We ran r2SCAN+rVV10 on a surface W atom (bonded to 10 W, and to N of the adsorbate; 0.2 Å above the adsorbate-free surface's top heavy atom; one of 3 alike) beside intact adsorbed Hf(NMe2)4 on pristine W(110) (coverage 0.88 per nm²) (remark: at best metastable, as a reacted form is lower) and found that its lower end of the W–W bond-length range is 2.74 Å, its maximum W–W bond length is 3.25 Å and its substrate–adsorbate bond distance d(W–N) is 2.31 Å.